DFT results

Compound & Space group & Method & Ionization energy [eV] \\
\hline
tetragonal SrMgBiH (102) & P4/nmm & DFT (r2SCAN) & 3.66 \\